First-principles data

rock-salt CTi in Fm-3m / GGA-PBEsol / electronic DOS in a window of about ±0.4 eV centered on the Fermi energy 0.160 states/eV per atom / VRH shear modulus G 190.3 GPa / Hill-averaged Young's modulus 461.2 GPa / stiffness matrix element C11 551.9 GPa / stiffness matrix element C12 124.0 GPa / stiffness matrix element C44 176.1 GPa [measured: shear modulus 186 GPa (face centered cubic), Young's modulus 440 GPa, C11 500 GPa (cubic, single crystal, 298 K), C12 110 GPa (single crystal), C44 178.8 GPa]
Cu / r²SCAN / electronic DOS in a window of about ±0.4 eV centered on the Fermi energy 0.303 states/eV per atom
cubic Ag₄AsMg₄Sb₃ in P-43m / r²SCAN / electronic DOS in a window of about ±0.4 eV centered on the Fermi energy 0.107 states/eV per atom
gamma-AlTi in P4/mmm / DFT-LDA / electronic DOS in a window of about ±0.4 eV centered on the Fermi energy 0.883 states/eV per atom